S$_8$Ti$_3$Zr in R$\bar{3}$m, 3 GPa
functional: PET-OMat-S (machine-learned potential)
remark: without LO-TO splitting
top optical phonon: 374 cm-1